Computed values

- α-WO3 (space group P4/ncc), +1.5% uniaxial strain along [001], other dimensions held: WC (remark: doubtful) hole mass (harmonic mean over directions) 3.673 m_e